Compound, System, Theory, Remark, "Common logarithm of the forward reaction rate coefficient (per second, from the adsorbed state) at 250 °C"
"W(110), with half a layer of O in threefold hollows (2×1)", "reaction Ru(EtCp)2 → Ru(EtCp)* + EtCp* (Ru(EtCp)2 = bis(ethylcyclopentadienyl)ruthenium), 1.13 nm² cell, gas at 10 Pa", transition-state theory on rev-vdW-DF2//r2SCAN+rVV10, this method missed its lab check on sticking probabilities; the saddle covers only part of the step; with estimated vibrations, 0.6
amorphous SiO₂ at 4.1 OH·nm⁻² bearing the O-Co(C₅H₅)* species left when Cp2Co reacts with O-H* and gives off C5H6, "reaction Co(C5H5)* + H2 → CoH(C5H5)* + H* (with that H on an atom that held the fragment), at a gas pressure of 10 Pa, in a 1.45 nm² simulation cell", transition-state theory on rev-vdW-DF2//r2SCAN+rVV10, not checked against measurements; a spin crossing wasn't calculated; an unconfirmed saddle; one patch of a glass that a learned potential made; the precursor's own reaction is doubtful; the slab has a lower form; with estimated vibrations, 2.1
amorphous HfO₂ with 6.7×10¹⁴ OH/cm², "reaction [C6H6N]* + HfCp(OMe)3 → OMe* + [C6H6N]Hf(C5H5)(OMe)2 (HfCp(OMe)3 = (cyclopentadienyl)trimethoxohafnium) at a full inhibitor layer of aniline (bound by aniline + OH* → C6H6N* + H2O; 4.2 per nm²), less one molecule per cell,, at a gas pressure of 10 Pa, in a 1.19 nm² simulation cell", transition-state theory on ωB97M-V//r2SCAN+rVV10, "not checked against measurements; from a constrained structure, not a true saddle; one patch of a glass that a learned potential made; the products lie above the transition state; with estimated vibrations", -2.7
clean (111) facet of Cu, "reaction [C4H9S]* + Co(CO)3(NO) → [C4H9S]Co(CO)2(NO)* + CO at a full inhibitor layer of butanethiol (bound by BuSH → C4H9S* + ½ H2; 6.1 per nm²), at a gas pressure of 10 Pa, in a 1.48 nm² simulation cell", transition-state theory on rev-vdW-DF2//r2SCAN+rVV10, "not checked against measurements; from a constrained structure, not a true saddle; with estimated vibrations", -24.0